Calculated properties

We ran PBEsol on Sc₄Pt₂Ag [No. 166] and found that its second-order elastic constant C33 is 161.0 GPa, its second-order elastic constant C44 is 37.95 GPa, its Poisson's ratio from the Hill-averaged bulk and shear moduli is 0.378, its speed of sound (longitudinal, polycrystalline) is 4.270 km s⁻¹, its speed of sound (shear waves, polycrystal) is 1.893 km s⁻¹ and its θ_D from the mean sound velocity is 236.1 K.
When CoPdAu2Ni3 [Imm2] is calculated with r2SCAN (remark: doubtful: it includes the strain energy of another functional's geometry), the CoPd₃Ni₃–CoAu₃Ni₃ mixing energy (Imm2 endmembers as reference) is -0.486 meV per atom.
We ran HSE06 on the LaScNi₂Ga₂ (10-10) surface [No. 164] (14.7 Å film) (remark: doubtful: the cells may differ in a second way, such as a distortion that only some of them made, so their differences needn't come from the stated change) and found that its D(E) averaged from about 0.2 eV below to about 0.2 eV above E_F is 0.540 states/eV per atom.
We ran r2SCAN on Sn substituting for In in Nb2Ir2In [P4/mbm] (1 in 6) and found that its substitution energy is 0.23 eV.
We ran MACE-MPA-0 (machine-learned potential) on AgZn2Ga [P4/mmm] and found that its lowest zone-centre optic mode frequency (negative when imaginary) is 70.42 cm-1.
When the Fe₄Pt₃Pd₂ (001) surface [No. 12] (7.7 Å film) is calculated with HSE12s (remark: doubtful: it includes the strain energy of another functional's geometry), the surface formation energy is 1.78 J/m2.
When the Mg₄La₂PtPd (010) surface [No. 38] (10.7 Å film) is calculated with HISS, the calculated band gap is 0.00 eV.
When the (100) surface of ScCuOS [P4/nmm] (7.2 Å film) is calculated with PBEsol (remark: doubtful: the cells may differ in a second way, such as a distortion that only some of them made, so their differences needn't come from the stated change), the calculated E_g^dir is 1.613 eV.
When a neutral palladium-on-platinum antisite defect in PtPd₃Cu₃ [No. 148] (28-atom cell) is calculated with r2SCAN, the D(E) averaged from about 0.4 eV below to about 0.4 eV above E_F is 0.870 states/eV per atom.
When the (110) surface of Zn2SnO4 [Cmmm] (9.6 Å film) is calculated with r2SCAN, the surface formation energy is 0.55 J/m2.
When a neutral Mo vacancy in MnMoP2 [P63/mmc] (32-atom cell) is calculated with PBEsol, the D(E) averaged from about 0.4 eV below to about 0.4 eV above E_F is 0.595 states/eV per atom, the spin polarization near E_F is -12.54 %, the total spin magnetic moment of the cell is 10.8 Bohr magnetons and the largest local magnetic moment (spin contribution) is 1.571 Bohr magnetons.
We ran r2SCAN+D4 on the Cd₄ZnS₄Se (11-20) surface [No. 160] (4.1 Å film) and found that its E_vac − E_VBM is 6.17 eV.
When the Th₂Pd₂In (100) surface [No. 127] (7.8 Å film) is calculated with HSE03, the vacuum work function is 3.25 eV.
When the Ti₆Pb₂O (10-10) surface [No. 164] (20.6 Å film) is calculated with HSE06 (remark: doubtful: it includes the strain energy of another functional's geometry), the surface formation energy is 1.39 J/m2.
We ran PBEsol on the LaRhSn₃ (100) surface [No. 107] (7.1 Å film) and found that its surface formation energy is 0.92 J/m2.
When mercury replacing cadmium (site 3 of 5) in Cd₅ZnS₅Te [No. 156] (1 in 20) is calculated with r2SCAN+D3(BJ), the substitution energy is 1.20 eV.
We ran r2SCAN on the HfTaN₂ (10-10) surface [No. 164] (10.3 Å film) and found that its D(E) averaged from about 0.2 eV below to about 0.2 eV above E_F is 0.080 states/eV per atom.
When a two-dimensional structure of MnPdTe₂ [No. 160] (3 layers) is calculated with LDA, the D(E) averaged from about 0.2 eV below to about 0.2 eV above E_F is 0.474 states/eV per atom, the spin polarization near E_F is 31.55 % and the largest local magnetic moment (spin contribution) is 3.492 Bohr magnetons.
When a neutral vacancy on the lanthanum sublattice in La₂CoCrO₆ [No. 148] (40-atom cell) is calculated with PBEsol, the total spin magnetic moment of the cell is 9 Bohr magnetons and the largest local magnetic moment (spin contribution) is 1.881 Bohr magnetons.
When SrNiGe₂ [No. 63] is calculated with LDA, the calculated band gap is 0.00 eV.
We ran r2SCAN on Y4Zn3Ga [R-3m] and found that its second-order elastic constant C33 is 136.7 GPa, its second-order elastic constant C44 is 36.86 GPa, its Poisson's ratio from the Hill-averaged bulk and shear moduli is 0.245, its speed of sound (longitudinal, polycrystalline) is 4.632 km s⁻¹, its speed of sound (shear waves, polycrystal) is 2.693 km s⁻¹ and its θ_D from the mean sound velocity is 314.2 K.
When the Cu₂InAlTe₄ (100) surface [No. 121] (6.1 Å film) is calculated with PBEsol, the electron affinity is 3.85 eV.
When the AgGa₃Al (10-10) surface [No. 186] (10.2 Å film) is calculated with HSE06 (remark: doubtful: it includes the strain energy of another functional's geometry), the surface formation energy is 0.66 J/m2.
When the PtPd₂Cu (010) surface [No. 63] (7.7 Å film) is calculated with HSE06 (remark: doubtful: it includes the strain energy of another functional's geometry), the surface formation energy is 1.54 J/m2.
We ran PBEsol on neutral interstitial scandium in ScMnAsO [No. 129] (32-atom cell, from the pure elements) and found that its defect formation energy is 2.38 eV.
We ran vdW-DF-C09 on a thin film exposing the (010) face of LaYIrGa (about 10 Å thick (on the ordered crystal's own axes)) and found that its calculated band gap is 0.00 eV.
We ran LDA on Os₅Ru₄As₆ [No. 146] and found that its D(E) averaged from about 0.4 eV below to about 0.4 eV above E_F is 0.722 states/eV per atom.
When a thin film exposing the (001) face of MgRhZn (about 14 Å thick (on the ordered crystal's own axes), with Ag for the outermost Mg) is calculated with r2SCAN, the vacuum work function is 4.83 eV.
We ran HSE06 on Mg₃VRh₄ [No. 123] and found that its calculated band gap is 0.00 eV.
When the (100) surface of MnBiS2Br [C2/m] (12.5 Å film) is calculated with PBEsol (remark: not the ground state), the magnetization M is 0.99 μ_B/atom.
When La₅TlSe₃S [No. 8] is calculated with r2SCAN, the mean interatomic distance between selenium and its 6 nearest neighbouring atoms is 3.085 Å and the mean interatomic distance between sulfur and its 6 nearest neighbouring atoms is 3.034 Å.
When a two-dimensional structure of WReS₂Se₂ [No. 8] (2 layers) is calculated with MS-B86bl, the vacuum work function is 3.95 eV.